DFT results

At the r2SCAN meta-GGA level, rhombohedral Na3MoO3F3 [R3] shows a r2SCAN electronic dielectric constant of 2.44. At the r2SCAN meta-GGA level, triclinic phosphorus trichloride [P-1] shows a r2SCAN electronic dielectric constant of 2.77. At the r2SCAN meta-GGA level, trigonal GaAsO3 [P-31c] shows a r2SCAN electronic dielectric constant of 3.69. According to r2SCAN meta-GGA, monoclinic ordered KBa0.5Sr0.5As [P21/m] has a r2SCAN electronic dielectric constant of 5.98. According to r2SCAN meta-GGA, orthorhombic ordered TlSe0.5S0.5 [Fmmm] has a r2SCAN electronic dielectric constant of 9.54. According to r2SCAN meta-GGA, rhombohedral barium hexafluorosilicate [R-3] has a r2SCAN electronic dielectric constant of 2.20. At the r2SCAN meta-GGA level, monoclinic magnesium tetrafluoroborate [C2/m] shows a r2SCAN electronic dielectric constant of 1.82. At the r2SCAN meta-GGA level, MgF2·4H2O [I4/m] shows a r2SCAN electronic dielectric constant of 1.97. At the r2SCAN meta-GGA level, tetragonal Li4Si3O8 [I-4] shows a r2SCAN electronic dielectric constant of 2.56. At the r2SCAN meta-GGA level, monoclinic lithium beryllium silicate [Pc] shows a r2SCAN electronic dielectric constant of 2.67. According to r2SCAN meta-GGA, monoclinic lutetium oxide has a r2SCAN electronic dielectric constant of 4.15. Experimentally, Lu2O3 (Ia-3) has an electronic permittivity of 4. According to r2SCAN meta-GGA, CeMgF6 [Fm-3m] has a r2SCAN electronic dielectric constant of 2.10. According to r2SCAN meta-GGA, triclinic Al2Si4O11 [P1] has a r2SCAN electronic dielectric constant of 2.43. According to r2SCAN meta-GGA, orthorhombic Ba4SbI5 [Cmmm] has a r2SCAN electronic dielectric constant of 4.19. At the r2SCAN meta-GGA level, trigonal SrLuO2F [P-3m1] shows a r2SCAN electronic dielectric constant of 3.36. At the r2SCAN meta-GGA level, BaMg(CO3)2 [P63/m] shows a r2SCAN electronic dielectric constant of 2.66.